First-principles data

## La3Pt3Ni in Imm2
PBEsol results
θD^el: 167.1 K

## Co2Pd3Ni2 in R3m
SOGGA results
net magnetic moment μ: 0.84 μB per atom

## In8P4As3Sb in P3m1, S(As) defect (site 3 of 3), 1 in every 9 substituted
HSE06 results
computed ε(lowest unoccupied) − ε(highest occupied): 0.000 eV

## Hf2Zr2C3 in P-1, N substituting for C (next to 3 Hf and 3 Zr), 1 in 12
PBEsol results
average DOS within approximately ±0.4 eV of the Fermi level: 0.341 states/eV per atom

## HgSnSe in P3m1, (11-20) surface, 10.3 Å film
HSE06 results
E_vac − E_VBM: 4.86 eV

## Co2IrNi3GeSi5 in Pmm2
PBEsol results
net magnetic moment μ: 0.07 μB per atom

## TaRuCu3Pt in R3m
r2SCAN results
average DOS within approximately ±0.4 eV of the Fermi level: 0.791 states/eV per atom
arithmetic mean of the Voigt and Reuss shear moduli: 70.60 GPa
Young's modulus E in the Hill approximation: 192.3 GPa
highest Gamma-point phonon wavenumber of the calculated cell: 382.5 cm⁻¹
ν_VRH: 0.362
longitudinal wave speed cL in a polycrystal: 4.875 km s⁻¹

## PtNi6 in R-3
N12 results
net magnetic moment μ: 0.54 μB per atom

## ilmenite NiTiO3, Cu(Ni) defect, Cu doping level: 25%
HSE06 results
remark: not the ground state
net μ_spin per cell: 6.989 μ_B
largest single-site spin moment (m_max): 1.716 μ_B

## AcLaS4, (010) film, about 8 Å thick (on the ordered crystal's own axes), with Y for the outermost Ac
HISS results
computed min. direct gap: 2.787 eV

## Ir3Zn7 in C2/m, (100) surface, 13.3 Å film
LDA results
average DOS within approximately ±0.2 eV of the Fermi level: 0.328 states/eV per atom

## Rh2B(010) surface in Pnma, 5.7 Å thick film
WC results
remark: doubtful: it includes the strain energy of another functional's geometry
surface energy: 2.23 J/m^2

## Ca2CdAsBi(100) surface in Cmc21, 4.5 Å thick film
HSE06 results
computed bandgap: 0.65 eV

## HfNb2V3N6 in P3m1, neutral Hf-on-Nb antisite (site 2 of 2), 48-atom cell, from the pure elements
r2SCAN+SOC results
formation energy E_f: -0.63 eV

## CaLa4Te5 in I4/m, neutral Te(i) defect, 30-site supercell
PBEsol results
average DOS within approximately ±0.4 eV of the Fermi level: 0.534 states/eV per atom

## VCoPtPd in I-4m2, Ir(Co) defect, 1 in every 8 substituted
r2SCAN results
remark: doubtful
average DOS within approximately ±0.4 eV of the Fermi level: 0.690 states/eV per atom
spin polarization near EF: -52.53 %
net μ_spin per cell: 1.812 μ_B
largest single-site spin moment (m_max): 1.935 μ_B

## CuF3 in Im-3, neutral V(F) defect, 32-atom supercell, F-rich conditions
HSE06 results
remark: doubtful: it includes the strain energy of another functional's geometry
formation energy E_f: -0.05 eV

## VRh(100) surface in Cmmm, 14.4 Å thick film
HSE06 results
average DOS within approximately ±0.2 eV of the Fermi level: 0.566 states/eV per atom

## cuprite Cu2O(311) surface, 5.1 Å thick film
HSE06 results
computed min. direct gap: 2.055 eV
experimental value: bulk Cu2O (cuprite, Pn-3m): band gap 2.2 eV

## Fe12Ir2AlSn in P2/m
HSE06 results
average DOS within approximately ±0.4 eV of the Fermi level: 0.253 states/eV per atom
spin polarization near EF: 0.23 %
largest single-site spin moment (m_max): 3.353 μ_B
ΔH_mix relative to Fe6IrAl (R-3m) and Fe6IrSn (R-3m): 2.820 meV atom⁻¹

## La6ZrO12 in R-3, neutral O interstitial, 38-atom cell
r2SCAN results
average DOS within approximately ±0.4 eV of the Fermi level: 0.918 states/eV per atom

## V2O5 in Fdd2, neutral H(i) defect, 28-site supercell
WC results
computed largest gap near EF: 2.489 eV
computed ε(lowest unoccupied) − ε(highest occupied): 0.141 eV
experimental value: undoped V2O5 (Pmmn): band gap 2.1 eV

## MgCdZn4O6 in P3, neutral Mg(Zn) defect (site 1 of 2), relative to the pure elements, supercell of 36 atoms
r2SCAN results
formation energy E_f: -2.47 eV

## ZrTi2Sn2S10 in P3m1, neutral Li interstitial, 45-atom cell, from the pure elements
PET-MAD-S 1.6+D3(BJ) (machine-learned potential) results
formation energy E_f: -2.46 eV